DFT results

Within PBEsol on r²SCAN geometries, an additional ruthenium atom in the amorphous TiSi2O6 matrix (charge q = -1, EF − E_VBM = Eg/2, mean of the per-cell minimum-energy sites) (remark: not checked against measurements; a learned potential made the glass) is found to have an E_sol (ref. bulk Ru) of 5.58 eV and a solution energy relative to a free Ru atom of -2.18 eV.
A Na interstitial defect (Na_i) in NbC in Fm-3m was studied in RPBE on r²SCAN geometries (remark: not checked against measurements; the ideal crystal is unstable in this method; it pushes an atom of C off its site), where its dissolution energy of Na, referenced to bulk Na equals 9.13 eV.
Within r²SCAN, the V_Zr–C complex in ZrSi2 in Cmcm (C neighbouring 3 Si and 1 Zr, vacancy creation included, C from CH4 precursor giving off H2, Zr removed to its elemental phase) (remark: not checked against measurements) is found to have a solution energy without ZPE correction of 6.46 eV and a heat of solution with zero-point correction of 5.91 eV.
Within PBEsol on r²SCAN geometries, a Hf substitutional on Al (Hf_Al) in AlV2C in P63/mmc (remark: not checked against measurements) is found to have a dissolution energy of Hf with elemental bulk Hf and Al as reference states of 0.95 eV.
A Mg substitutional on Ta (MgTa) in Ta4N5 in I4/m was studied in r²SCAN (remark: not checked against measurements), where its dissolution energy of Mg with elemental bulk Mg and Ta as reference states equals -0.14 eV.
an additional calcium atom in the amorphous ZrO2 matrix (charge q = +2, EF − E_VBM = Eg/2, mean of the per-cell minimum-energy sites) was studied in r²SCAN (remark: not checked against measurements; a learned potential made the glass), where its E_sol (ref. bulk Ca) equals -4.79 eV and its solution energy relative to a free Ca atom equals -6.89 eV.
The V_Ru–P complex in RuO2 in P42/mnm (P neighboring 6 O, incl. Ru vacancy formation, μ_P from PH3 with H2 as product, μ_Ru from pure Ru) was studied in RPBE on rescaled r²SCAN geometries (remark: not checked against measurements; run without spin, though r2SCAN would give the crystal moments), where its solution energy without ZPE correction equals -1.22 eV and its ΔE_sol (with r2SCAN ZPE correction) equals -1.37 eV.
Within PBE0-D3(BJ) on r²SCAN+rVV10 geometries, one NH3 molecule in amorphous GeO2 (at one cell's lowest site, centred 2.58 Å from the nearest atom of the undisturbed glass, closest contact N to Ge 2.02 Å) (remark: not checked against measurements; a learned potential made the glass) is found to have an E_sol (vs. free gas, < 0 if bound) of -1.75 eV.
an extra Li atom in amorphous GeS2 (charge +1, Fermi level at mid-gap, mean over cells' lowest sites) was studied in PBEsol on r²SCAN geometries (remark: not checked against measurements; a learned potential made the glass; the guest binds to a flaw of the glass in some cells; the glass settled further in some cells), where its E_sol (ref. bulk Li) equals -1.73 eV and its solution energy relative to a free Li atom equals -3.41 eV.
A Li substitutional on Mo (LiMo) in MoN in Pnma was studied in RPBE on r²SCAN geometries (remark: not checked against measurements; the perfect host can distort, which makes this less sure), where its dissolution energy of Li with elemental bulk Li and Mo as reference states equals -0.98 eV.
Be on N's site in V2N in P-31m (the lowest of the inequivalent sites) was studied in PBEsol on r²SCAN geometries (remark: not checked against measurements), where its Be impurity formation energy, referenced to bulk Be and N2 equals 5.00 eV.
Within RPBE on rescaled r²SCAN geometries, the V_N–Cl complex in NbN in P-6m2 (Cl coordination: 6 Nb + 8 N, incl. E_f of the N vacancy, μ_Cl from Cl2(g), μ_N from elemental N) (remark: not checked against measurements) is found to have a solution energy without ZPE correction of 4.26 eV and a ΔE_sol (with r2SCAN ZPE correction) of 4.32 eV.
One Kr atom in vitreous MgSiO3 (at the minimum-energy site of one simulation cell, centre 2.23 Å from the closest atom of the guest-free glass, closest contact Kr···O = 2.92 Å) was studied in r²SCAN on r²SCAN+rVV10 geometries (remark: not checked against measurements; a learned potential made the glass; bonds of the glass change), where its E_sol (vs. free gas, < 0 if bound) equals 0.68 eV.
Within r²SCAN, K at a substitutional site (KZr) in Zr in P63/mmc (remark: not checked against measurements) is found to have a dissolution energy of K, referenced to bulk K of 3.39 eV.
Cu on Os's site in OsAl in Pm-3m (rich limits set by the pure elements or spontaneous vacancies, ignoring other compounds) was studied in r²SCAN (remark: not checked against measurements), where its defect formation energy of dissolved Cu, Os-rich chemical potentials, bulk Cu reference equals 0.08 eV and its defect formation energy of dissolved Cu, Al-rich chemical potentials, bulk Cu reference equals -0.80 eV.
A Sb interstitial defect (Sb_i) in RuSi in Pm-3m was studied in RPBE on r²SCAN geometries (remark: not checked against measurements; it pushes an atom of Si off its site), where its dissolution energy of Sb, referenced to bulk Sb equals 8.40 eV.